Calculated properties

YKFr₂Br₆ [No. 225] by MS1 -> volume 42 Å³/atom
Ca₄N₂ClI [No. 166], (11-20) biaxial strain, ε = +1.2% by r²SCAN -> computed band gap 2.7 eV
Ga₃PdSr [No. 107], lattice fixed to that of SrPdAl₃ by HSE -> density of states within about 0.2 eV of the Fermi level 0.335 states/eV per atom
LaRbKCsI₆ [No. 146] by LDA -> elastic constant C33 11.45 GPa, elastic constant C44 3.55 GPa, highest zone-centre vibration of the computed cell 144.4 cm⁻¹, Poisson's ratio (Hill average) 0.371, longitudinal speed of sound in a polycrystal 1.755 km/s, transverse speed of sound in a polycrystal 0.796 km/s
BiSbSe3 [Pmn21] by r2SCAN+D3(BJ) -> formation energy -0.4 eV/atom
PtLaZn [No. 129] by GGA-PBEsol -> lowest optical phonon at the zone centre (negative if imaginary) 64.10 cm⁻¹, resistivity from phonons at 300 K (in the basal plane) 22.09 μΩ cm, resistivity from phonons at 300 K (along c) 74.93 μΩ cm, electron-phonon coupling constant λ 0.510, electrons' mean free path at 300 K 5.105 nm
AuCuHgGeS4 [I-4] by LDA -> volume 20 Å³/atom
Si₃P₄ [No. 227] by r²SCAN (remark: doubtful) -> density of states within about 0.4 eV of the Fermi level 0.314 states/eV per atom
RbKPdBr4 [Pmmm] by vdW-DF2 -> computed smallest direct gap 0.921 eV
HfSiO4 [I41/amd] by HSE06+BSE -> binding energy of the lowest direct exciton 1.012 eV, energy of the lowest bright exciton 6.549 eV, refractive index at 589 nm with excitons 1.987
MgCu₂SiS₂Te₂ [No. 42] by HSE -> formation energy -0.6 eV/atom
SnGa₄ [No. 12] by r²SCAN -> computed band gap 0.0 eV
InSb, uniaxial strain ε = +1.2% along [110] by HSE (remark: doubtful: the gap is so narrow that the bands may be crossed or inverted) -> computed smallest direct gap 0.089 eV; vs observed: unstrained InSb (zincblende, F-43m): band gap 0.17 eV (300 K)
AlGaN₂ [No. 166], under 9 GPa by HSE -> computed smallest direct gap 4.267 eV
CdCa₂SO₆ [No. 148] by r2SCAN+D3(BJ)-ATM -> volume 11 Å³/atom
Zn4SSe3 [Cm] by PET-OMAD-S (machine-learned potential) -> volume 22 Å³/atom
Ag2CuIn [P4/mmm] by vdW-DF-cx -> formation energy 0.0 eV/atom
In₆NP₄As [No. 156], under 0.5 GPa by GFN1-xTB (tight binding) -> lowest optical phonon at the zone centre (negative if imaginary) 14.47 cm⁻¹
BePb4SSe4 [R3m] by r²SCAN -> formation energy -0.5 eV/atom
Zn₂CaPBr₃ [No. 6] by GGA-PBEsol -> computed smallest direct gap 1.645 eV
Pd2In3 [P-3m1] by rVV10 -> volume 21 Å³/atom
Al₃GaN₃Sb [No. 38] by PET-OMat-S (machine-learned potential) (remark: without LO-TO splitting) -> highest zone-center phonon frequency 575 cm-1
La2AlSi2 [Immm] by PET-OMat-S (machine-learned potential) -> shear modulus (Hill average) 41.32 GPa, Young's modulus (Hill average) 102.7 GPa, Poisson's ratio (Hill average) 0.243, longitudinal speed of sound in a polycrystal 4.869 km/s, transverse speed of sound in a polycrystal 2.838 km/s, elastic Debye temperature 327.8 K
NbAu [P4/mmm] by GGA-PBEsol -> elastic constant C13 184.7 GPa, elastic constant C33 278.2 GPa, elastic constant C44 128.5 GPa, Poisson's ratio (Hill average) 0.338, longitudinal speed of sound in a polycrystal 4.573 km/s, transverse speed of sound in a polycrystal 2.265 km/s